Computed values

formula; space group; system; theory; mean distance between the dopant and its 5 nearest neighbours [Å]; per-atom volume change ΔV/V0 [%]
Sr2Rh2Ga3; C2/m; Co substituting for Rh, 1 in 8; r²SCAN; 2.474; -0.800